Calculated properties

## isolated neutral Ga–Tc atom pair, energies in the center-of-mass system, collision at zero impact parameter, lowest state found
scalar-relativistic ωB97M-V results
remark: not checked against measurements
distance of closest approach (at 1000 eV): 0.614 Å
distance of closest approach (at 3000 eV): 0.4402 Å

## baddeleyite (zirconia), point defect C<sub>O</sub>, energetically preferred configuration in each charge state
DD-r2SCAN results
remark: the supercell may bias an open shell's anisotropy; not checked against measurements
lowest principal value of the elastic dipole (positive if it expands the crystal) (charge +3, Fermi level at the valence band top): -7.9 eV
middle principal value of the elastic dipole (positive if it expands the crystal) (charge +3, Fermi level at the valence band top): -0.1 eV
highest principal value of the elastic dipole (positive if it expands the crystal) (charge +3, Fermi level at the valence band top): 6.7 eV

## gas-phase dissociative electron attachment e⁻ + Mo(OEt) → Mo + OEt⁻
PBE0-D3(BJ)//ωB97X-D3(BJ) results
remark: not checked against measurements
thermochemical threshold energy at 0 K: 1.40 eV

## amorphous Ta<sub>2</sub>O<sub>5</sub> with 4.7 OH per 100 Å² of surface, MoCl5 adsorbed on a full inhibitor layer of butylphosphonic acid (bound by BuPO3H2 + OH* → PC4H10O3* + H2O; 4.7 per nm²), 1.27 nm² periodic slab model
HSE06-D3(BJ)//r2SCAN+rVV10 results
remark: not checked against measurements; one patch of a glass that a learned potential made; the slab has a lower form
molecular adsorption energy (negative if bound): -0.71 eV

## Mn at the Σ5 (310)[001] symmetric tilt grain boundary in bcc Mo, substituting for Mo, 1.27 solute atoms per nm²
LDA results
remark: the functionals differ on the solute's moment
magnetic moment of the Mn solute: 1.71 μB

## SiO<sub>2</sub> glass, one CO molecule, at the bottleneck of one simulation cell, in a ring of 7 Si and 7 O, centered 2.22 Å from the nearest atom of the unperturbed glass, shortest O–O contact 2.55 Å
r2SCAN on r2SCAN+rVV10 geometries results
remark: not checked against measurements; a learned potential made the glass
barrier to permeation (highest point of the easiest path through the glass, relative to the free gas): 0.91 eV
barrier to diffusion (highest point of the easiest path through the glass, relative to the lowest site): 0.94 eV

## Ru_4/1T-PtSe<sub>2</sub> (monolayer), best structure from the search, no reaction with the substrate
rev-vdW-DF2 results
remark: the same calculation in r2SCAN+rVV10 missed its lab check; rests on an intact structure that is metastable against reacting with the surface
binding energy per atom against isolated adatoms (positive if bound): 0.89 eV
energy per atom relative to the bulk metal: 2.77 eV
binding energy per atom against free atoms (positive if bound): 4.39 eV

## wurtzite gallium nitride (P6<sub>3</sub>mc, #186), point defect Vac<sub>N</sub>, charge 0, spin 1/2, about Cs symmetry, nucleus: N with 4 Ga at 1.94 to 1.95 Å, 1.95 Å from the atom with the most spin
HSE06 results
isotropic ¹⁴N hyperfine coupling a: 31.0 MHz
axial ¹⁴N hyperfine coupling b (A∥ = a + 2b): 2.96 MHz
quadrupole coupling eQVzz/h of ¹⁴N: 0.16 MHz
field-gradient asymmetry η: 0.89
net spin on the atom (in its Voronoi cell): 0.068 electrons
net s spin on the atom (in its PAW sphere): 0.010 electrons

## TaI<sub>4</sub> on the Al-terminated (110) surface of Al<sub>3</sub>Ta
detailed balance with unit sticking on optB88-vdW//rev-vdW-DF2 results
remark: the same calculation in rev-vdW-DF2 missed its lab check on binding energies
log10 of the desorption rate constant in s⁻¹ (200 °C): -18.4
log10 of the desorption rate constant in s⁻¹ (300 °C): -12.1
log10 of the desorption rate constant in s⁻¹ (400 °C): -7.7

## Cu at the coincidence-site-lattice interface Rh(111)/bcc Ta(110), ground-state site, 1 solute atom / 0.75 nm², 6:5 surface-cell match, in-plane rotation 19.5°, strain in Ta -0.4% and -2.4%
r2SCAN results
remark: an idealized interface, with no sites tried inside the Ta
shortest Cu-Rh distance from the solute: 2.63 Å
Bader charge of the Cu solute: 0.22 e
Voronoi volume of the Cu solute: 13.8 Å³

## NiAl (nickel monoaluminide) (Pm-3m, #221), point defect B<sub>i</sub>, ground-state configuration, B adjacent to 2 Ni and 4 Al, for B<sub>2</sub>H<sub>6</sub> reacting to give dissolved B and free H<sub>2</sub>
RPBE on rescaled r2SCAN geometries results
remark: not checked against measurements
solution energy (without zero-point energy): 2.75 eV
solution energy (with zero-point energy from r2SCAN): 2.45 eV

## amorphous TiO2 with 4.1 OH per nm², TiCl4 adsorbed on a full inhibitor layer of acetic acid (bound by AcOH + OH* → C2H3O2* + H2O; 4.1 per nm²), less one molecule per cell,, 1.46 nm² cell, gas at 10 Pa
transition-state theory on HSE06-D3(BJ)//r2SCAN+rVV10 results
remark: not checked against measurements; one patch of a glass that a learned potential made; with estimated vibrations
log10 of the equilibrium fractional coverage by the intact molecule, ignoring reactions (250 °C): -4.0